Simulation summary

With HSE06, we obtain for ScGaGeSiO7 (P1) ((001) in-plane biaxial strain of -2%) a computed bandgap of 5.94 eV. Calculations on TiWAl2 (Pmmm) with r²SCAN yield a computed bandgap of 0.00 eV. With rSCAN, we obtain for NaBrF (I4/mmm) a computed bandgap of 1.01 eV. With LDA, we obtain for NaLiTa2O4 (P-3m1) ((0001) in-plane biaxial strain of +1.6%) a computed bandgap of 1.12 eV. Calculations on In3GaN4 (Pm) (shear strain of +1.2% between the [010] and [100] directions) with PBEsol0 yield a computed bandgap of 1.70 eV. With revPBE+D3(BJ), we obtain for Mg2Pb (Fm-3m) a computed bandgap of 0.00 eV. Calculations on PtNiCu (P3m1) with vdW-DF2 yield a computed bandgap of 0.00 eV. Calculations on Tl3BiCl6 (Fm-3m) with rSCAN yield a computed bandgap of 1.82 eV. Calculations on VMnB4 (Pmmm) (+2.4% biaxial strain parallel to (100), zero out-of-plane strain) with PBE yield a computed bandgap of 0.00 eV. Calculations on BiTaO4 (bismuth tantalate) (Cmc21) with MS2 yield a computed bandgap of 2.63 eV. As measured, BiTaO4 (phase not stated) has a band gap of 2.7 eV. Calculations on SnReS2Se2 (P-6m2) with r²SCAN yield a computed bandgap of 0.00 eV. With HSE06, we obtain for MgSnS2 (P4mm) (at 1 GPa) a computed bandgap of 0.87 eV. Calculations on Ba2TiSnO6 (P4/mmm) (+2% biaxial strain parallel to (001), zero out-of-plane strain) with r²SCAN yield a computed bandgap of 2.15 eV. Calculations on PdNi3Si4 (Pm) (+2.4% uniaxial deformation along [001], cell otherwise fixed) with WC yield a computed bandgap of 0.00 eV. With r²SCAN, we obtain for ZrCuSiAs (P4/nmm) a computed bandgap of 0.00 eV. With PBE, we obtain for W6PdZn (P4/mmm) a computed bandgap of 0.00 eV. Calculations on W2Se3Te (P-3m1) (P-3m1 ordered phase, 6% dissimilar pairs) with HSE06@PBE yield a computed bandgap of 0.99 eV. With r²SCAN, we obtain for AgAsNF (R3m) a computed bandgap of 1.12 eV. With HSE06, we obtain for zinc-blende SiGe a computed bandgap of 1.31 eV. In experiments on Si0.5Ge0.5 (alloy, amorphous), the optical gap is 1.45 eV (film, hydrogenated a-Si,Ge:H, about 50 at.% Ge, glow discharge, Tauc plot). With PBEsol, we obtain for ZnSiN2 (R3m) a computed bandgap of 0.72 eV. Calculations on PtPdNi2Ge4 (Pm) ((001) in-plane biaxial strain of +2.4%) with PBE yield a computed bandgap of 0.00 eV. With HSE06@PBE, we obtain for AgHgBiS3 (Cc) a computed bandgap of 2.02 eV. Calculations on W2MoC3Si3 (I4mm) with r²SCAN yield a computed bandgap of 0.00 eV. With PBEsol0, we obtain for GaAlSb2 (P-4m2) a computed bandgap of 1.47 eV.